First-principles data

Q: What does GGA-PBEsol give for the (010) surface of DyWB4 (space group Pbam) (5.8 Å film)?
A: The electron work function is 4.2 eV.

Task: estimate the GGA-PBEsol result for the Co1 Ti1 (010) surface (space group Pnma) (d_slab = 8.1 Å) (remark: doubtful: this method may have relaxed the cell to another structure than the given one).
Answer: electron work function 4.6 eV

Q: What does DFT-LDA give for the (101) surface of Ba3Mg2 (space group P4/mmm) (8.4 Å film)?
A: The electron work function is 1.4 eV.

Q: What does r²SCAN give for a (001) slab of Au1 Si1 Y1 (ca. 12 Å thick, in the ordered crystal's own setting)?
A: The electron work function is 3.1 eV.

Task: estimate the EV93 result for the Cu1 In4 Pd1 (100) surface (space group I422) (d_slab = 13.2 Å).
Answer: electron work function 3.6 eV

Q: What does GGA-PBEsol give for the Cu1 Pd4 (110) surface (space group I4/mmm) (d_slab = 3.9 Å)?
A: The electron work function is 5.2 eV.

Q: What does GGA-PBEsol give for the Ca1 Ni4 Sb2 (001) surface (space group P42/mnm) (d_slab = 9.8 Å)?
A: The electron work function is 4.1 eV.

Q: What does GGA-PBEsol give for the (110) surface of MoCu (space group P4/mmm) (9.0 Å film)?
A: The electron work function is 4.4 eV.

Task: estimate the HSE result for the (11-20) surface of Hf4GeC2Bi (space group P-6m2) (8.3 Å film).
Answer: electron work function 3.9 eV

Task: estimate the DFT-LDA result for the (001) surface of TiMo6 (space group Fmmm) (15.4 Å film).
Answer: electron work function 5.1 eV

Task: estimate the HSE result for the Se4 Sn1 Y5 (100) surface (space group I4/m) (d_slab = 9.2 Å).
Answer: electron work function 2.8 eV

Q: What does r²SCAN give for the (111) surface of MgGa3 (space group Pm-3m) (4.8 Å film)?
A: The electron work function is 4.0 eV.